Simulation summary

MS-B86bl predicts that Sr2Al3Ge in Pmm2 has a formation enthalpy of -0.36 eV per atom.